Simulation summary

| Compound | Case | Method | Remark | Result |
|---|---|---|---|---|
| bare Ta(110) | surface Ta atom (bonded to 10 Ta, and to Br of the adsorbate; level with the adsorbate-free surface's top heavy atom; one of 3 alike) beside reacted HBr (split into Br (on Ta) and H (on Ta)), coverage 0.81 per nm² | r2SCAN ΔSCF on r2SCAN+rVV10 geometries | other products may be lower | Ta 4f7/2 binding energy (referenced to the Fermi level, calibrated to one measured line) 22.05 eV; Ta 4f7/2 binding energy shift relative to the substrate peak 0.49 eV; ΔBE_initial(Ta 4f7/2) vs. substrate peak 0.59 eV; screening component of the substrate-referenced tantalum 4f7/2 binding-energy shift -0.10 eV |
| bare θ-TaN(0001), ending in Ta | surface Ta atom (bonded to 3 N, and to O of the adsorbate; level with the adsorbate-free surface's top heavy atom; one of 2 alike) beside reacted HCOOH (split into CH2O (on Ta) and O (on Ta)), at a coverage of 1.12/nm² | RPBE ΔSCF on r2SCAN+rVV10 geometries | its lab check passed, but had no case like this; the surface is metastable, as it has a lower form; its calibration, in a metal, may not carry over; other products may be lower | Ta 4f7/2 binding energy (referenced to the Fermi level, calibrated to one measured line) 22.92 eV |